Computed values

Compound; System; Functional; Remark; ⟨vF⟩ [×10⁵ m/s]
BaNiO3-type barium zirconium selenide; r2SCAN structure; r²SCAN; "without dispersion, so weakly bound layers or chains may lie too far apart; its Fermi surface is small, so slight doping could change this greatly; it has a gap, or nearly one, in some functional, so may be no metal"; 2.62